single Sb adatom at a type-A step edge (square microfacet) of Ru(0001) / transition-state theory on r2SCAN+rVV10 with PBEsol's prefactor (remark: this method missed its lab check on barriers; the slab's magnetism may be an artefact) / k_edge per path for hopping along the step foot (T = 25 °C) 140 s⁻¹ / k_edge per path for hopping along the step foot (T = 100 °C) 17000 s⁻¹ / k_edge per path for hopping along the step foot (T = 250 °C) 4e+06 s⁻¹ / k_edge per path for hopping along the step foot (T = 400 °C) 8.3e+07 s⁻¹
AlN (P63mc), interstitial O at the threading screw (c-type) dislocation, Burgers vector b = [0001], ξ ∥ [0001], most stable core structure found, defect spacing of 10.0 Å along the dislocation line / DFT-r2SCAN (remark: this method missed its lab check in Si) / segregation energy to the dislocation for charge state 0, sign chosen so that positive means attraction 6.24 eV / segregation energy to the dislocation for charge state +2, sign chosen so that positive means attraction 6.62 eV / segregation energy to the dislocation for charge state +1, sign chosen so that positive means attraction 6.71 eV / segregation energy to the dislocation for charge state -1, sign chosen so that positive means attraction 6.36 eV / segregation energy to the dislocation for charge state -2, sign chosen so that positive means attraction 5.86 eV